First-principles data

With ωB97M-V//ωB97X-D3(BJ), we obtain for the gas-phase dissociative ionization e⁻ + Hhfac → CF3C(O)CHC(CF2)OH⁺ + F + 2 e⁻ (parent molecule: hexafluoroacetylacetone (enol)) a thermochemical threshold energy at 0 K of 13.35 eV. Calculations on dissociative electron attachment to gas-phase IrH(PF<sub>3</sub>)<sub>3</sub> yielding H⁻ and Ir(PF<sub>3</sub>)<sub>3</sub> with ωB97M-V//ωB97X-D3(BJ) (remark: not checked against measurements) yield a thermochemical threshold energy at 0 K of 2.77 eV. Calculations on ion-pair production in the gas phase (e + WSCl → WS⁺ + Cl⁻ + e) with CCSD(T)//ωB97X-D3(BJ) (remark: not checked against measurements) yield a thermochemical threshold energy at 0 K of 8.60 eV. Calculations on the gas-phase ion-pair formation e⁻ + Zr(NH2)3(NMe2) → Zr(NH2)3⁺ + NMe2⁻ + e⁻ with PBE0-D3(BJ)//ωB97X-D3(BJ) (remark: not checked against measurements) yield a thermochemical threshold energy at 0 K of 8.90 eV.